Compound & Space group & Method & Remark & Result \\
\hline
La3SiSb & Cmmm, No. 65 & r²SCAN+rVV10 & - & n(La 5d) per atom summed over filled states 2.1; normalized first moment of the occupied La 5d projected density of states about EF -1.79 eV; n(La 4f) per atom summed over filled states 0.1; normalized first moment of the occupied La 4f projected density of states about EF -1.32 eV; n(Si 3p) per atom summed over filled states 2.9; normalized first moment of the occupied Si 3p projected density of states about EF -1.54 eV \\
Ba2FeSe3 & Pnma, No. 62 & r²SCAN+rVV10 & - & average Bader volume of Ba 27.3 Å³; average Bader volume of Fe 14.5 Å³; average Bader volume of Se 35.7 Å³ \\
TaWB2 & Amm2, No. 38 & r2SCAN & metallic, and in good metals electrons carry most of the heat & Pugh's ductility index (B/G) 1.53; longitudinal sound velocity 6.44 km s⁻¹; transverse sound velocity 3.81 km s⁻¹; average sound velocity 4.22 km s⁻¹; characteristic Debye temperature Θ 569 K; minimal lattice thermal conductivity (k_min) 1.6 W/mK \\
Yb2BeSi3 & Fmmm, No. 69 & r2SCAN & - & ΔEf -0.62 eV atom⁻¹ \\
CsMnSn3O8 & P1, No. 1 & r²SCAN+U & - & energy above the convex hull 0.0 meV per atom; ρ_calc 6.28 g/cm³; SOC-corrected formation energy -1.958 eV atom⁻¹ \\
Au2SnBi & R3m, No. 160 & r²SCAN+rVV10 & - & L* 91; CIELAB red-green coordinate a* 0.00; yellowness (b*) 2; CIELAB chroma 2 \\
YScPt4In2 & P-6m2, No. 187 & r2SCAN & - & L* 73; CIELAB red-green coordinate a* 2; yellowness (b*) -1; CIELAB chroma 3 \\
BaRhH3 & C222_1, No. 20 & r2SCAN & - & nearest-neighbour Rh–H distance 1.62 angstrom; nearest-neighbour Ba–H distance 2.70 angstrom \\
Ti2MoAl2 & C2/m, No. 12 & r2SCAN & - & electric field gradient (EFG) Vzz at titanium nuclei -2.41 ×10²¹ V/m²; Ti-site field-gradient asymmetry parameter 0.95; Ti quadrupolar coupling constant CQ (absolute value) 14.4 MHz; position of the highest-frequency peak in the titanium NQR spectrum 2.78 MHz; electric field gradient (EFG) Vzz at molybdenum nuclei -7.76 ×10²¹ V/m²; Mo-site field-gradient asymmetry parameter 0.61 \\
RhPdCuSn & F-43m, No. 216 & r2SCAN & - & volume 15.0 Å³/atom \\
BaMnPoO6 & P312, No. 149 & r2SCAN & - & conduction-band effective mass 1.20 mₑ \\
CdSnP14 & Pnma, No. 62 & r²SCAN + SOC & - & r2SCAN+SOC band gap 1.58 eV \\
YPd2In2 & P21/m & r2SCAN & - & elastic tensor component C44 40.7 GPa; elastic tensor component C55 26.3 GPa; elastic tensor component C66 32.7 GPa; elastic tensor component C15 7.8 GPa; elastic tensor component C25 4.6 GPa; elastic tensor component C35 -1.8 GPa \\
Sc2Ir2Ga3Ge & Cm, No. 8 & r2SCAN & metallic, and in good metals electrons carry most of the heat & Pugh's ductility index (B/G) 2.74; longitudinal sound velocity 4.62 km s⁻¹; transverse sound velocity 2.29 km s⁻¹; average sound velocity 2.57 km s⁻¹; characteristic Debye temperature Θ 299 K; minimal lattice thermal conductivity (k_min) 0.78 W/mK \\
pyrochlore Y2Rh2O7 & - & r2SCAN & - & yttrium 4d density of states at the Fermi energy per eV per yttrium atom 0.038; rhodium 4d density of states at the Fermi energy per eV per rhodium atom 0.86; oxygen 2p density of states at the Fermi energy per eV per oxygen atom 0.14 \\
TiNbRu & Cmcm & r2SCAN & - & intraband plasma frequency 4.89 eV; vF,rms 6.02 ×10⁵ m/s; ρλ 12.9 ×10⁻¹⁶ Ω m²; min. plasma freq. 3.37 eV; maximum plasma frequency 5.58 eV; ρλ along the most favorable axis 10.2 ×10⁻¹⁶ Ω m² \\
NaInWF6 & P-31c & r²SCAN+U & - & c-axis electron effective mass 28 mₑ \\
La6GeP2S3 & C2/m, No. 12 & r²SCAN+rVV10 & - & ⟨q_Bader⟩(La) 1.64 e; ⟨q_Bader⟩(Ge) -1.84 e; ⟨q_Bader⟩(P) -1.81 e; ⟨q_Bader⟩(S) -1.47 e \\
CaCoCmO4 & I4mm, No. 107 & r²SCAN+U shifted to the HSE06 gap & - & index of refraction at 589 nm for light polarized perpendicular to the c-axis 2.34; index of refraction along c at a wavelength of 589 nm 2.38 \\
Cs5ReO6 & C2/m, No. 12 & r2SCAN & - & ⟨q_Bader⟩(Cs) 0.84 e; ⟨q_Bader⟩(Re) 3.06 e; ⟨q_Bader⟩(O) -1.21 e \\
CsKCd2BiSb & P3m1, No. 156 & r²SCAN+rVV10 & - & L* 68; CIELAB red-green coordinate a* -1; yellowness (b*) -6; CIELAB chroma 6 \\
Zr7Zn & Fm-3m, No. 225 & r2SCAN & - & electric field gradient (EFG) Vzz at zinc nuclei 0.00 ×10²¹ V/m² \\
La2MgZnSe5 & Cmc2_1, No. 36 & r2SCAN & - & Pugh's ductility index (B/G) 1.94; longitudinal sound velocity 4.37 km s⁻¹; transverse sound velocity 2.42 km s⁻¹; average sound velocity 2.69 km s⁻¹; characteristic Debye temperature Θ 276 K; minimal lattice thermal conductivity (k_min) 0.61 W/mK \\
C7H12N4O3S & P2_1, No. 4 & r²SCAN+rVV10 & - & ⟨q_Bader⟩(C) 0.28 e; ⟨q_Bader⟩(H) 0.37 e; ⟨q_Bader⟩(O) -1.35 e; ⟨q_Bader⟩(N) -1.36 e; ⟨q_Bader⟩(S) 3.16 e \\
Rb2LiMnH6 & P-3m1, No. 164 & HSE06 & - & theoretical smallest valence-to-conduction band separation at the same k-point 2.91 eV \\
TlAg2AsS4 & I222 & r2SCAN & - & electron effective mass for density of states calculations 2.7 mₑ; CB effective density of states at 300 K 1.1e+20 cm^-3; ΔE to next CB 1.32 eV; mh* 0.50 mₑ; hole density-of-states effective mass 0.49 mₑ; effective density of states in the valence band at 300 K 8.7e+18 cm^-3 \\
CoPt5Zn4 & P4/mmm, No. 123 & r2SCAN & - & intraband plasma frequency 6.33 eV; vF,rms 8.50 ×10⁵ m/s; ρλ 11.7 ×10⁻¹⁶ Ω m²; min. plasma freq. 6.31 eV; maximum plasma frequency 6.34 eV; ρλ along the most favorable axis 11.1 ×10⁻¹⁶ Ω m² \\
RbMnO4 & Pnma & r2SCAN & - & ⟨q_Bader⟩(Rb) 0.92 e; ⟨q_Bader⟩(Mn) 2.07 e; ⟨q_Bader⟩(O) -0.75 e \\
BaAuSn2Ge & I4mm, No. 107 & r2SCAN & - & resistivity–mean free path product along the worst axis 89.4 ×10⁻¹⁶ Ω m² \\
Ca2Au2Sn & Immm & r2SCAN & - & calcium 3d density of states at the Fermi energy per eV per calcium atom 0.23; gold 5d density of states at the Fermi energy per eV per gold atom 0.052; tin 5s density of states at the Fermi energy per eV per tin atom 0.028; tin 5p density of states at the Fermi energy per eV per tin atom 0.37 \\
PdAgZn6 & P-6m2, No. 187 & r2SCAN & - & volume-normalised absorption cross-section of a small spherical particle in water over 400–700 nm 18 μm²/μm³; volume-normalised absorption cross-section of a small spherical particle in water over 700–1350 nm 1.5 μm²/μm³ \\
Ba4ZnGa3 & Pmm2 & r2SCAN & - & ΔEf -0.39 eV atom⁻¹ \\